First-principles data

compound  case  theory  remark  a-axis high-frequency permittivity ε_∞  bb component of the electronic dielectric tensor  ε^∞_cc
Be-doped rock-salt MgO (4 Be replacing Mg in 16 formula units)  lowest arrangement found, stress-free, space group Pmn21, pseudocubic axes a ≤ b ≤ c  LDA  the same calculation in PBEsol on the r2SCAN+rVV10 structure missed its lab check  3.09  3.09  3.10
rutile TiO2 with 2 Ta for Ti and 2 N for O in 8 formula units  lowest arrangement found, stress-free, space group P1, the ideal rutile cell's axes a ≤ b  LDA  the same calculation in PBEsol on the r2SCAN+rVV10 structure missed its lab check  7.67  7.65  9.07
rutile TiO2 with 3 Ce for Ti in 8 formula units  one quasi-random cell, stress-free, space group C2, the ideal rutile cell's axes a ≤ b  PBEsol on r2SCAN+rVV10 geometries  this method missed its lab check  6.21  6.21  7.68
anatase TiO2 with 1 Ti replaced by Hf in a supercell of 8 formula units  (101) film at +2% biaxial strain, space group P1, the ideal anatase cell's axes  LDA  the same calculation in PBEsol on the r2SCAN+rVV10 structure missed its lab check  6.66  6.35  5.92